Simulation summary

[r2SCAN] Sr4ZnIn (space group P4/mmm, No. 123), under uniaxial strain of -2.4% in the [001] direction: lowest zone-center optical phonon frequency (negative if imaginary) = 35.68 cm^-1
[HSE06] Sc2YAlN4 (space group P3m1, No. 156): lowest zone-center optical phonon frequency (negative if imaginary) = 133.9 cm^-1
[LDA] S (space group Cmme, No. 67), P = 2 GPa: lowest zone-center optical phonon frequency (negative if imaginary) = 97.28 cm^-1
[PBEsol] Zn2ZrO4 (space group Imma, No. 74): lowest zone-center optical phonon frequency (negative if imaginary) = 39.33 cm^-1, mean electronic dielectric constant ε∞ = 4.721, directionally averaged long-wavelength refractive index = 2.173